Computed values

Formula & System & Theory & Remark & Thermochemical onset at 0 K [eV] \\
\hline
electron-induced loss of a singly charged iodine cation from gas-phase OsI$_{2}$ leaving neutral OsI and 2 free electrons & - & r2SCAN-D4//ωB97X-D3(BJ) & not checked against measurements; includes a large, rough spin-orbit shift; an electronic state is unsure & 13.38 \\
gas-phase dissociative ionization e⁻ + (CH2SiCl2)2 → C2H4Cl3Si2⁺ (SMILES Cl[Si]1C[Si](Cl)(Cl)C1) (rearranged) + Cl + 2 e⁻ & parent molecule: 1,1,3,3-tetrachloro-1,3-disilacyclobutane & ωB97M-V//ωB97X-D3(BJ) & not checked against measurements & 11.90 \\